Calculated properties

We ran mBJ on Ag2CdSiSe2Te2 [C2] and found that its calculated band gap is 1.19 eV. When MgSc2SiO6 [R3, rhombohedral] is calculated with GW (G0W0@HSE06), the calculated band gap is 7.93 eV. When BaCuZnIn [R3m, rhombohedral] (lattice parameters set to BaPtZnIn values) is calculated with PBEsol, the resistivity times mean free path, ρλ (in the basal plane) is 14.65 10⁻¹⁶ Ω m² and the resistivity times mean free path, ρλ (along c) is 19.79 10⁻¹⁶ Ω m². When GaAl2P2As [I-4m2, tetragonal] is calculated with r2SCAN, the lattice constant a is 3.913 Å, the lattice constant c is 16.59 Å, the density is 3.406 g/cm³, the mean distance to the nearest neighbour is 2.386 Å, the shortest distance from P to its first shell of neighbours is 2.375 Å and the longest distance from P to its first shell of neighbours is 2.379 Å. When Au2SnSb [R-3m, rhombohedral] is calculated with optB88-vdW, the elastic constant C13 is 63.73 GPa, the elastic constant C33 is 75.96 GPa, the elastic constant C44 is 33.49 GPa, the Poisson's ratio (Hill average) is 0.395, the longitudinal speed of sound in a polycrystal is 2.878 km/s and the transverse speed of sound in a polycrystal is 1.198 km/s. We ran PBEsol on Ag2Te2S [C2/m, monoclinic] and found that its density of states within about 0.2 eV of the Fermi level is 0.446 states/eV per atom, its shear modulus (Hill average) is 8.49 GPa, its Young's modulus (Hill average) is 24.25 GPa, its Poisson's ratio (Hill average) is 0.428, its longitudinal speed of sound in a polycrystal is 3.243 km/s and its transverse speed of sound in a polycrystal is 1.152 km/s. We ran LDA on alpha-O [C2/m, monoclinic] and found that its volume is 14.4 Å³ per atom. When SrBe2PAs [I4mm, tetragonal] is calculated with r2SCAN (remark: doubtful), the mean lattice thermal conductivity at 300 K is 5.750 W/(m K), the lattice thermal conductivity across the c axis at 300 K is 6.874 W/(m K), the lattice thermal conductivity along the c axis at 300 K is 3.502 W/(m K) and the mean lattice thermal conductivity at 300 K with a single isotope of each element is 5.763 W/(m K). When Sc3Al2AgSe8 [R3m, rhombohedral] is calculated with SCAN+rVV10, the hole mass (harmonic mean over directions) is 0.447 m_e and the energy of mixing from Sc5AgSe8 and Al5AgSe8 in the F-43m structure is -2.200 meV/atom. When Hf2RhAu3 [P4mm, tetragonal] (-1% strain applied along the [110] axis) is calculated with SevenNet-0 (machine-learned potential), the lowest optical phonon at the zone centre (negative if imaginary) is 47.44 cm⁻¹. When M'-GdTaO4 is calculated with PBEsol, the largest spin moment on one atom is 6.870 μB. When CoCu4Sn [F-43m, cubic] is calculated with HSE06 (remark: not the ground state), the volume is 14.0 Å³ per atom.